Simulation summary

Cu2O in Pn-3m, Cl on O's site, net spin 0 μB at charge +1 and 1 μB at charge 0 / HISS (remark: it has rearranged away from the named sites; one charge is never the lowest (negative U); one vibration describes it poorly; from an extrapolated curve; such values missed their lab check) / S_HR in charge state 0, from the geometry of charge state +1 45
GaN, complex of an interstitial fluorine atom and gallium-site lithium, M_tot = 0 μ_B at q = -1, M_tot = 1 μ_B at q = -2 / r2SCAN meta-GGA (remark: a lower electronic state was found; one vibration describes it poorly; such values missed their lab check) / S_HR in charge state -1, from the geometry of charge state -2 48 / effective vibrational quantum ħΩ at charge -1 along the generalized coordinate Q between charge states -1 and -2 25 meV / effective vibrational quantum ħΩ at charge -2 along the generalized coordinate Q between charge states -1 and -2 36 meV
baddeleyite-type HfO2, interstitial nickel atom, M_tot = 1 μ_B at q = -1, M_tot = 0 μ_B at q = -2 / HSE06 hybrid DFT (remark: one charge is never the lowest (negative U); a lower electronic state was found; one vibration describes it poorly; such values missed their lab check) / S_HR in charge state -1, from the geometry of charge state -2 54 / effective vibrational quantum ħΩ at charge -1 along the generalized coordinate Q between charge states -1 and -2 29 meV / S_HR in charge state -2, from the geometry of charge state -1 48 / effective vibrational quantum ħΩ at charge -2 along the generalized coordinate Q between charge states -1 and -2 23 meV
β-Si3N4, complex of a silicon-on-nitrogen antisite defect and silicon-site aluminum, nitrogen site having 3 silicon neighbours, mean distance 1.74 Å, excess of spin-up over spin-down worth 0 μB at charge 0 and 1 μB at charge -1, charge 0 relaxed to a metastable form / HISS (remark: a lower electronic state was found; one charge is never the lowest (negative U); the pair isn't bound at some charges; one vibration describes it poorly; such values missed their lab check) / S_HR in charge state 0, from the geometry of charge state -1 31 / effective vibrational quantum ħΩ at charge 0 along the generalized coordinate Q between charge states 0 and -1 38 meV / S_HR in charge state -1, from the geometry of charge state 0 41 / effective vibrational quantum ħΩ at charge -1 along the generalized coordinate Q between charge states 0 and -1 31 meV / photoluminescence linewidth at 0 K for recombination of a conduction-band electron with the defect in charge state 0 0.55 eV